Calculated properties

[PET-OMat-S (machine-learned potential)] ZrSnTe4 (P-3m1) (remark: doubtful: it includes the strain energy of another functional's geometry): energy of formation = -0.49 eV/atom
[rSCAN] Al₂In₂BiAs₂Sb (Pmm2) (remark: doubtful: it includes the strain energy of another functional's geometry): energy of formation = -0.27 eV/atom
[DFT-PBEsol] Pt₃NiSi₄ (Pm): energy of formation = -0.70 eV/atom
[vdW-DF-cx] Cu2V3S6Te (P-62m): energy of formation = -0.87 eV/atom
[DFT-r2SCAN] Ta₄WMo₃N₈ (C2/m): energy of formation = -0.80 eV/atom
[DFT-PBE] TaTiC₂ (P4/mmm): energy of formation = -0.84 eV/atom
[DFT-PBEsol] B1 GaP: energy of formation = -0.06 eV/atom; vs measured: GaP (F-43m): formation enthalpy -101 kJ/mol, or -0.523 eV/atom
[PBEsol+D3] InGa₄PAs₄ (Cm): energy of formation = -0.31 eV/atom
[DFT-PBEsol] CoFeC₄ (R3̄m): energy of formation = 1.57 eV/atom
[DFT-PBE] YAl2Si2 (P-3m1): energy of formation = -0.39 eV/atom
[SevenNet-0 (machine-learned potential)] LiBiTe₂ (R3̄m): energy of formation = -0.56 eV/atom
[SevenNet-0 (machine-learned potential)] CoCuAl (F4̄3m): energy of formation = 0.20 eV/atom
[RPBE+D3] Li2LaIn (Fm-3m): energy of formation = -0.42 eV/atom
[PW91] ordered Sc₀.₇₅In₀.₂₅N (C2/m), C2/m order with 46% unlike pairs (remark: doubtful: it includes the strain energy of another functional's geometry): energy of formation = -1.58 eV/atom
[DFT-r2SCAN] YScTaNbO₈ (P2): energy of formation = -3.49 eV/atom
[DFT-PBE] ordered In₀.₅Al₀.₅Sb (R3m): energy of formation = -0.13 eV/atom
[DFT-PBEsol] CdZn₃SeSTe₂ (Cm): energy of formation = -0.50 eV/atom
[DFT-PBEsol] FeSbI (Pmn2₁): energy of formation = -0.08 eV/atom
[DFT-PBEsol] Ti₃C₂Si MAX phase: energy of formation = -0.93 eV/atom
[DFT-PBE] LaSb₅O₁₂ (R3̄m) (remark: doubtful: it includes the strain energy of another functional's geometry): energy of formation = -1.47 eV/atom
[PET-OMat-S (machine-learned potential)] Cu₂SbBr (P3m1): energy of formation = -0.03 eV/atom
[DFT-PBEsol] Hf3N4 (I-43d): energy of formation = -1.49 eV/atom
[DFT-r2SCAN] ordered Si₀.₇₅Ge₀.₂₅O₂ (P1): energy of formation = -2.65 eV/atom
[TPSS] CrFe3O6 (R3) (remark: doubtful: it includes the strain energy of another functional's geometry): energy of formation = -1.49 eV/atom
[optB88-vdW] GeSi₄C₄Sn (P3m1) (remark: doubtful: it includes the strain energy of another functional's geometry): energy of formation = 0.25 eV/atom
[r²SCAN+rVV10] MgAl₂HfO₆ (R32): energy of formation = -3.30 eV/atom
[AM05] PbGeSi₁₄ (P4̄2m): energy of formation = 0.09 eV/atom
[DFT-PBE] Ni₂AuAg (Pmm2) (remark: doubtful: it includes the strain energy of another functional's geometry): energy of formation = 0.26 eV/atom
[PET-OMat-S (machine-learned potential)] Pd₃NiGeSi₃ (Pm): energy of formation = -0.46 eV/atom
[WC] Cd₇SeSTe₅ (Cm): energy of formation = -0.34 eV/atom
[DFT-PBEsol] Sr₂HfTaO₆ (I4/m): energy of formation = -3.17 eV/atom
[DFT (LDA)] SrCa₆Si (P4/mmm): energy of formation = -0.09 eV/atom